GW (G₀W₀@PBE) predicts that trigonal Ge2Sb2Te5 (+2% uniaxial deformation along [11-20]) has a calculated energy gap of 0.30 eV. Experimentally, unstrained Ge2Sb2Te5 (hexagonal, P-3m1) has an optical gap of 0.5 eV. PBE+D3(BJ) predicts that RuS2 (P-3m1, #164) has a theoretical density of 5.671 g cm⁻³, a mean NN distance of 2.359 angstrom, a unit-cell edge length a of 3.377 angstrom, a c lattice constant of 4.897 angstrom and a smallest separation between any ruthenium atom and another atom of 2.359 angstrom. As measured, RuS2 (phase not stated) has a density of 6.14 g/cm³ (powder, black precipitate from aqueous solution).